Calculations on fluorite-type PtAl2 (space group Fm-3m) (r2SCAN structure) with r²SCAN + spin-orbit coupling yield a specific Sharvin conductance, (001) plane of 0.864 ×10¹⁵ S/m², a specific Sharvin conductance, (110) plane of 0.858 ×10¹⁵ S/m² and a specific Sharvin conductance, (111) plane of 0.894 ×10¹⁵ S/m².

With r2SCAN, we obtain for CaRh2P2 (space group I4/mmm, No. 139) (r2SCAN structure) a specific Sharvin conductance, (001) plane of 0.493 ×10¹⁵ S/m², a specific Sharvin conductance, (100) plane of 0.299 ×10¹⁵ S/m², a specific Sharvin conductance, (110) plane of 0.298 ×10¹⁵ S/m², a specific Sharvin conductance, (101) plane of 0.329 ×10¹⁵ S/m² and a specific Sharvin conductance, (111) plane of 0.316 ×10¹⁵ S/m².

With LAK, we obtain for YAuIn (space group P-62m) (r2SCAN structure) a specific Sharvin conductance, (0001) plane of 0.503 ×10¹⁵ S/m², a specific Sharvin conductance, (10-10) plane of 0.145 ×10¹⁵ S/m², a specific Sharvin conductance, (11-20) plane of 0.141 ×10¹⁵ S/m² and a specific Sharvin conductance, (10-11) plane of 0.454 ×10¹⁵ S/m².

With HSE06, we obtain for YCuPb (space group P6_3mc, No. 186) (r2SCAN structure) a specific Sharvin conductance, (0001) plane of 0.0666 ×10¹⁵ S/m², a specific Sharvin conductance, (10-10) plane of 0.109 ×10¹⁵ S/m², a specific Sharvin conductance, (11-20) plane of 0.113 ×10¹⁵ S/m² and a specific Sharvin conductance, (10-11) plane of 0.103 ×10¹⁵ S/m².

Calculations on NiPd2Te2 (space group Ibam) (r2SCAN structure, axes c < a < b) with PBEsol yield a specific Sharvin conductance, (111) plane of 0.426 ×10¹⁵ S/m².

With PBEsol, we obtain for Y5Ge4 (space group Cmce, No. 64) (r2SCAN structure, axes b < c < a) a specific Sharvin conductance, (001) plane of 0.269 ×10¹⁵ S/m², a specific Sharvin conductance, (100) plane of 0.0900 ×10¹⁵ S/m², a specific Sharvin conductance, (010) plane of 0.259 ×10¹⁵ S/m², a specific Sharvin conductance, (110) plane of 0.235 ×10¹⁵ S/m², a specific Sharvin conductance, (101) plane of 0.248 ×10¹⁵ S/m² and a specific Sharvin conductance, (011) plane of 0.274 ×10¹⁵ S/m².

Calculations on LuZn2 (space group Imma, No. 74) (r2SCAN structure, axes a < b < c) with LAK yield a specific Sharvin conductance, (001) plane of 0.438 ×10¹⁵ S/m², a specific Sharvin conductance, (100) plane of 0.577 ×10¹⁵ S/m², a specific Sharvin conductance, (010) plane of 0.525 ×10¹⁵ S/m², a specific Sharvin conductance, (110) plane of 0.577 ×10¹⁵ S/m², a specific Sharvin conductance, (101) plane of 0.560 ×10¹⁵ S/m² and a specific Sharvin conductance, (011) plane of 0.508 ×10¹⁵ S/m².

With r2SCAN, we obtain for TaNi3 (space group Pmmn, No. 59) (r2SCAN structure, axes a < c < b) a specific Sharvin conductance, (001) plane of 0.339 ×10¹⁵ S/m², a specific Sharvin conductance, (100) plane of 0.607 ×10¹⁵ S/m², a specific Sharvin conductance, (010) plane of 0.684 ×10¹⁵ S/m², a specific Sharvin conductance, (110) plane of 0.600 ×10¹⁵ S/m², a specific Sharvin conductance, (101) plane of 0.532 ×10¹⁵ S/m² and a specific Sharvin conductance, (011) plane of 0.538 ×10¹⁵ S/m².

Calculations on ZrRu3C (space group Pm-3m) (r2SCAN structure) with HSE06 yield a specific Sharvin conductance, (001) plane of 0.401 ×10¹⁵ S/m², a specific Sharvin conductance, (110) plane of 0.373 ×10¹⁵ S/m² and a specific Sharvin conductance, (111) plane of 0.381 ×10¹⁵ S/m².

With PBEsol, we obtain for CaPdSn (space group Pnma, No. 62) (r2SCAN structure, axes b < a < c) a specific Sharvin conductance, (001) plane of 0.401 ×10¹⁵ S/m², a specific Sharvin conductance, (100) plane of 0.297 ×10¹⁵ S/m², a specific Sharvin conductance, (010) plane of 0.406 ×10¹⁵ S/m², a specific Sharvin conductance, (110) plane of 0.378 ×10¹⁵ S/m², a specific Sharvin conductance, (101) plane of 0.377 ×10¹⁵ S/m² and a specific Sharvin conductance, (011) plane of 0.424 ×10¹⁵ S/m².

Calculations on SrMg2 Laves phase (r2SCAN structure) with r2SCAN yield a specific Sharvin conductance, (0001) plane of 0.327 ×10¹⁵ S/m², a specific Sharvin conductance, (10-10) plane of 0.360 ×10¹⁵ S/m², a specific Sharvin conductance, (11-20) plane of 0.375 ×10¹⁵ S/m² and a specific Sharvin conductance, (10-11) plane of 0.372 ×10¹⁵ S/m².

With RPBE, we obtain for hexagonal Laves phase ScOs2 (remark: not checked against measurements) a specific Sharvin conductance, (0001) plane of 0.951 ×10¹⁵ S/m², a specific Sharvin conductance, (10-10) plane of 0.470 ×10¹⁵ S/m², a specific Sharvin conductance, (11-20) plane of 0.478 ×10¹⁵ S/m², a specific Sharvin conductance, (10-11) plane of 0.669 ×10¹⁵ S/m² and a ⟨G/A⟩ in the ballistic limit, averaged over all plane normals of 0.695 ×10¹⁵ S/m².

With r²SCAN + spin-orbit coupling, we obtain for SrHg2 (space group Imma, No. 74) (r2SCAN structure, axes a < b < c) a specific Sharvin conductance, (111) plane of 0.384 ×10¹⁵ S/m².

With PBEsol, we obtain for Heusler Pd2HfAl (remark: not checked against measurements; the lattice has imaginary phonons at 295 K in one or more functionals) a specific Sharvin conductance, (001) plane of 0.608 ×10¹⁵ S/m², a specific Sharvin conductance, (110) plane of 0.688 ×10¹⁵ S/m², a specific Sharvin conductance, (111) plane of 0.742 ×10¹⁵ S/m² and a ⟨G/A⟩ in the ballistic limit, averaged over all plane normals of 0.689 ×10¹⁵ S/m².

With r2SCAN, we obtain for ZrBe5 (space group P6/mmm, No. 191) (r2SCAN structure) a specific Sharvin conductance, (0001) plane of 0.364 ×10¹⁵ S/m², a specific Sharvin conductance, (10-10) plane of 0.386 ×10¹⁵ S/m², a specific Sharvin conductance, (11-20) plane of 0.384 ×10¹⁵ S/m² and a specific Sharvin conductance, (10-11) plane of 0.385 ×10¹⁵ S/m².

Calculations on Nb (space group Im-3m, No. 229) with PBEsol (remark: not checked against measurements) yield a specific Sharvin conductance, (001) plane of 1.99 ×10¹⁵ S/m², a specific Sharvin conductance, (110) plane of 1.93 ×10¹⁵ S/m², a specific Sharvin conductance, (111) plane of 1.94 ×10¹⁵ S/m² and a ⟨G/A⟩ in the ballistic limit, averaged over all plane normals of 1.95 ×10¹⁵ S/m².